Computed values

NbMnCoAl in F-43m, -1.5% biaxial strain in the (001) plane, other dimensions held; PBEsol0 (remark: doubtful: it includes the strain energy of another functional's geometry); strain-induced change in total energy -3.366 meV/atom